Crystal	Space group	Functional	Density of states within about 0.4 eV of the Fermi level [states/eV per atom]
Nb3Mo9Al4	P-4m2	vdW-DF2	0.590